PBEsol ΔSCF on r2SCAN geometries run on InGaZnO4 (space group P2/m), pair made of substitutional Al on the Ga site and an O vacancy, Ga and Zn ordered in rows, charge 0, on the O site with 2 Ga at 1.88 to 2.15 Å and 2 Zn at 1.97 Å, atom: O with 1 Al at 1.76 Å, 2 Zn at 2.00 to 2.01 Å and 1 Ga at 2.23 Å, 1.8 Å from the defect (remark: such values missed their lab check) finished: O 1s core-level shift relative to the same site in the perfect crystal = -0.03 eV, ΔE_B(O 1s) relative to the perfect-crystal O site average = 0.07 eV